Computed values

formula	space group	case	theory	remark	result
BN	F-43m	Ni dopant on a B site, lowest-energy structure taken separately for each charge	DD-r²SCAN	not checked against measurements	Ω<sub>rel</sub> for q = -1 with E<sub>F</sub> at the valence-band maximum 9.7 Å^3; relaxation volume in charge state -1 with the Fermi level at the conduction band minimum 9.1 Å^3; slope of defect formation energy vs. (001) biaxial tensile strain, charge state -1, Fermi level at VBM -389 meV/%; strain derivative of the defect formation energy for uniaxial stress along [110] (tensile strain positive), charge state -1, E<sub>F</sub> at the VBM, minimum over defect orientations -220 meV/%; maximum strain derivative of the defect formation energy over orientations, uniaxial tension along [110], charge state -1, Fermi level at the VBM -173 meV/%
bare Cu(111) slab	-	reaction AcOH → OAc* + H* (by O-H scission; AcOH = acetic acid), 0.88 nm² supercell, gas pressure 10 Pa	transition-state theory on optB88-vdW//r²SCAN+rVV10	r2SCAN+rVV10 missed its lab check on sticking probabilities	Arrhenius activation energy of the reaction from the adsorbed state at 250 °C 0.55 eV; common logarithm of the forward reaction rate coefficient (per second, from the adsorbed state) at 250 °C 7.8; base-10 logarithm of the reverse rate coefficient in s⁻¹ at 250 °C 4.9; base-10 logarithm of the reactive sticking coefficient, 250 °C -4.1
monoclinic ZrO<sub>2</sub>	-	oxygen divacancy, charge +1, spin 1/2, on the O site with 4 Zr at a mean 2.21 Å and the O site with 3 Zr at a mean 2.09 Å, about C1 symmetry, nucleus: Zr with 7 O at 2.05 to 2.28 Å, 6.3 Å from the atom with the most spin	PBEsol on HSE06 geometries	not checked against measurements; the sign means little, as η is near 1	⁹¹Zr nuclear quadrupole coupling constant (NQCC) 26.6 MHz
Al	Fm-3m	Ti-O pair (Ti on Al's site and interstitial O), 108-site supercell, 3.48 Å apart, sharing 2 host neighbours, O beside 4 Al	r2SCAN meta-GGA	-	closest O-Al contact 1.84 Å